DFT results

Q: What does r²SCAN give for dissolved Si in Nb4N3 (I4/mmm) (rich limits set by the pure elements or spontaneous vacancies, ignoring other compounds) (remark: not checked against measurements)?
A: The equilibrium interstitial diffusion activation energy Q in the Nb-rich limit, measured from its lowest-energy site is 3.60 eV and the equilibrium interstitial diffusion activation energy Q in the N-rich limit, measured from its lowest-energy site is 5.13 eV.